{"compound": "LiCaFeF6", "space_group": "P312", "method": "PBEsol+U+V", "fraction of d character at the top of the valence band in PBEsol+U+V [%]": 26, "mean U_LR [eV]": 4.66, "average intersite interaction V with the ligands from linear-response theory [eV]": 1.56}
{"compound": "ZrFeF6", "space_group": "P-1, #2", "method": "PBEsol+U+V", "fraction of d character at the top of the valence band in PBEsol+U+V [%]": 85, "mean U_LR [eV]": 7.23, "average intersite interaction V with the ligands from linear-response theory [eV]": 1.28}
{"compound": "FeBF5", "space_group": "P4/n, #85", "method": "PBEsol+U+V", "fraction of d character at the top of the valence band in PBEsol+U+V [%]": 89, "mean U_LR [eV]": 7.15, "average intersite interaction V with the ligands from linear-response theory [eV]": 1.33}
{"compound": "FeS2O6F2", "space_group": "C2", "method": "PBEsol+U+V", "fraction of d character at the top of the valence band in PBEsol+U+V [%]": 5, "mean U_LR [eV]": 8.17, "average intersite interaction V with the ligands from linear-response theory [eV]": 1.36}
{"compound": "CaFeOS", "space_group": "P63mc", "method": "PBEsol+U+V", "fraction of d character at the top of the valence band in PBEsol+U+V [%]": 23, "mean U_LR [eV]": 7.14, "average intersite interaction V with the ligands from linear-response theory [eV]": 0.93}
{"compound": "Co2P2O7", "space_group": "C2/m", "method": "PBEsol+U+V", "fraction of d character at the top of the valence band in PBEsol+U+V [%]": 8, "mean U_LR [eV]": 7.90, "average intersite interaction V with the ligands from linear-response theory [eV]": 1.02}
{"compound": "cobalt fluorosilicate", "space_group": "P312, #149", "method": "PBEsol+U+V", "fraction of d character at the top of the valence band in PBEsol+U+V [%]": 23, "mean U_LR [eV]": 7.58, "average intersite interaction V with the ligands from linear-response theory [eV]": 1.15}
{"compound": "rhombohedral ferric fluoride", "space_group": "R-3c, #167", "method": "PBEsol+U+V", "fraction of d character at the top of the valence band in PBEsol+U+V [%]": 15, "mean U_LR [eV]": 5.93, "average intersite interaction V with the ligands from linear-response theory [eV]": 1.35}